First-principles data

| Crystal | Space group | Case | Functional | Remark | Result |
|---|---|---|---|---|---|
| pristine Ru(0001) | - | reaction [C2H5S]* + Ru(EtCp)2 → EtCp* + [C2H5S]Ru(EtCp) (Ru(EtCp)2 = bis(ethylcyclopentadienyl)ruthenium) at a full inhibitor layer of diethyl disulfide (bound by Et2S2 → 2 C2H5S*; 2.5 per nm²), 10 Pa gas pressure, 1.57 nm² cell | transition-state theory on rev-vdW-DF2//r2SCAN+rVV10 | not checked against measurements; from a constrained structure, not a true saddle; with estimated vibrations | log10 of the rate constant from the adsorbed state in s⁻¹ at 250 °C -24.1 |
| amorphous SiO2 with 4.1 OH/nm² | - | reaction [C2H2N3]* + Ru(EtCp)2 → EtCp* + [C2H2N3]Ru(EtCp) (Ru(EtCp)2 = bis(ethylcyclopentadienyl)ruthenium) at a full inhibitor layer of 1,2,4-triazole (bound by triazole + OH* → C2H2N3* + H2O; 3.4 per nm²), 10 Pa gas pressure, 1.45 nm² cell | transition-state theory on r2SCAN+rVV10 | not checked against measurements; one patch of a glass that a learned potential made; the by-product is still bonded; the slab has a lower form; with estimated vibrations | Arrhenius desorption energy E_des of the gaseous product, T = 250 °C 1.12 eV; log10 of the pre-exponential of the product desorption step in s⁻¹ at 250 °C 19.2; lg(k_des/s⁻¹) for gaseous product desorption, T = 250 °C 8.4 |
| sinoite (Si2ON2) | - | substitutional Mo impurity at the Si site | HSE | - | most positive thermodynamically stable charge state 2 e; lowest stable defect charge state -3 e |
| monoclinic InGaZnO4 | #10 | missing Ga atom, ordered cation arrangement, net magnetization 1 μB (q = 0), 0 μB (q = -1) | DD-r2SCAN | one charge is never the lowest (negative U); the same atoms are lower as another defect; from an extrapolated curve; such barriers missed their lab check, and real ones can be far lower | classical hole trapping barrier from configuration-coordinate potential energy curves, defect charge -1 before capture 0.21 eV |